Compound, Symmetry, Theory, Remark, net magnetization [μ_B/atom]
Rb3HSe2O8, "C2/c, monoclinic", r2SCAN+rVV10, -, 0.00
Ir2MoO6, P312, DFT (r2SCAN), -, 0.00
CuN2I, "Pmma, orthorhombic", DFT (r2SCAN), -, 0.00
zinc cobalt selenide ZnCo2Se4, "C2/m, monoclinic", DFT (r2SCAN), -, 0.00
mercury oxide HgO2, "C2/m, monoclinic", r2SCAN+rVV10, -, 0.00
scandium hafnium titanium nitride ScHf2TiN5, "Cm, monoclinic", r2SCAN+rVV10, -, 0.00
hafnium tantalum carbide HfTaC2, "R-3m, rhombohedral", DFT-PBEsol, -, 0.00
sodium magnesium telluride Na2MgTe2, "P-3m1, trigonal", r2SCAN+rVV10, -, 0.00
Ti-Re compound Ti4Re, "I4/m, tetragonal", DFT-PBE, -, 0.00
Y-Pd-In compound Y5Pd2In4, "Pbam, orthorhombic", DFT (r2SCAN), -, 0.00
potassium manganese iron sulfide KMn2FeS4, "P2/c, monoclinic", DFT (r2SCAN), the magnetic order is undecided, 0.00
ordered CsI0.25Br0.75, "Pm-3m, cubic", DFT-PBE, -, 0.00
thallium indium chloride TlIn3Cl4, "Pm-3m, cubic", DFT-PBE, -, 0.00
Li-Eu-Pb compound Li2EuPb, "Fm-3m, cubic", DFT (r2SCAN), -, 0.00
Ag3VS4, P42/n, r2SCAN+rVV10, -, 0.00
P2H4Cl2, "Cm, monoclinic", r2SCAN+D4, -, 0.00